Computed values

| compound | symmetry | system | functional | remark | result |
|---|---|---|---|---|---|
| BaAu$_{2}$Ga$_{2}$ | I4/mmm | neutral missing gallium atom, 25-atom cell, from the pure elements | r²SCAN+SOC | doubtful: it includes the strain energy of another functional's geometry | formation energy 0.9 eV |
| RbKS | Pnma | (010) surface, 9.9 Å film | HSE | - | mean distance to the nearest neighbour 3.113 Å; distance between the film's outermost nuclei 8.137 Å; shortest distance between two atoms 3.018 Å |
| Fe7Ni2 | - | (0001) film, about 7 Å thick ({111} on the underlying cubic axes), with Co for the outermost Fe | GGA-PBEsol | - | mean distance to the nearest neighbour 2.317 Å; height between the outermost atoms 6.055 Å; distance from a replaced site to the nearest atom of the rest of the film 2.253 Å |
| Pb$_{7}$S$_{4}$Se$_{3}$ | C2/m | neutral missing sulfur atom (site 2 of 2), 42-atom cell | HSE | - | mean outward shift of the defect site's first shell of neighbours -0.061 Å; largest shift of a host atom 0.083 Å |
| LuOF | R-3m | - | r²SCAN | doubtful | mean electron effective mass 0.42 m_e |
| Pt3Al | I4/mcm | Au substituting for Pt (site 1 of 2), 1 in 24 | HSE12 | - | density of states within about 0.4 eV of the Fermi level 0.358 states/eV per atom |
| Ti | P6/mmm | substitutional lead impurity (14-fold site), 1 in 36 | r²SCAN+SOC | doubtful: it includes the strain energy of another functional's geometry | substitution energy 0.0 eV |
| MgTiCuIn | P4mm | (110) surface, 10.7 Å film | GGA-PBEsol | - | density of states within about 0.2 eV of the Fermi level 0.958 states/eV per atom |